Y5CuTe4 [I4/m] was studied in r2SCAN meta-GGA, where its shear modulus μ equals 34 GPa and its E-modulus equals 86 GPa.
MnO2 (manganese dioxide) [P-31m] was studied in r2SCAN+U, where its shear modulus μ equals 153 GPa and its E-modulus equals 378 GPa.
CuTi2O2(PO4)2 [P21/c] was studied in r2SCAN+U, where its shear modulus μ equals 59 GPa and its E-modulus equals 147 GPa.
Within r2SCAN+rVV10, Y5SbTe4 [I4/m] is found to have a shear modulus μ of 30 GPa and an E-modulus of 79 GPa.
KTa3S6 [P-62m] was studied in DFT (PBEsol), where its shear modulus μ equals 24 GPa and its E-modulus equals 61 GPa.
Within r2SCAN+rVV10, Zr(SO4)2 (zirconium(IV) sulfate) [Pnma] is found to have a shear modulus μ of 40 GPa and an E-modulus of 105 GPa.
Within r2SCAN+rVV10, Rb2Zn5Sb4 [Cmcm] is found to have a shear modulus μ of 24 GPa and an E-modulus of 59 GPa.
Within r2SCAN meta-GGA, Ni2Bi3 [R-3c] is found to have a shear modulus μ of 34 GPa and an E-modulus of 90 GPa.